Simulation summary

- In$_2$ScRbCl$_6$ (R$\bar{3}$, rhombohedral): r2SCAN+rVV10 energy above the ground-state hull 32 meV atom⁻¹, cohesive energy (E$_{coh}$) 3.69 eV atom⁻¹, ρ 3.11 g/cm^3
- C13H12HgN8 (P-1): HSE06 computed E$_g$^dir 2.83 eV, computed band gap with SOC 2.77 eV, computed E$_g$^dir (with SOC) 2.81 eV
- AgNiBaP (P4/nmm, tetragonal): r2SCAN rigidity modulus 21.0 GPa, Young's modulus 55.6 GPa, Poisson's ratio 0.32, ρ 6.27 g/cm^3, B 52.2 GPa, A^U 2.4
- Al$_3$GaPt$_4$Y$_2$ (P$\bar{4}$m2, tetragonal): r2SCAN 450 nm reflectance 44 %, 550 nm reflectance 56 %, 633 nm reflectance 61 %, 650 nm reflectance 62 %